amorphous InGaZnO4, In atom (with a share of the trapped electrons; neighbours O at 2.18, 2.19, 2.33, 2.35 and 2.49 Å; nearest metal In at 2.94 Å; 5.32 Å from the defect) at interstitial H (charge -1; as a hydroxyl; nearest metals Zn at 2.3 Å, Ga at 2.4 Å, Zn at 2.6 Å, Ga at 2.7 Å and Zn at 2.7 Å)
functional: LAK on r2SCAN geometries
remark: such values missed their lab check, which had only other elements; a learned potential made the glass; the structure isn't a minimum in HSE06; it may ionize in a larger cell; metals trap two of the electrons, and in HSE06 such forms are almost never as stable as charge +1; includes a lasting rearrangement of the glass
¹¹⁵In NMR quadrupolar coupling parameter C_Q: 195 MHz
η (EFG): 0.84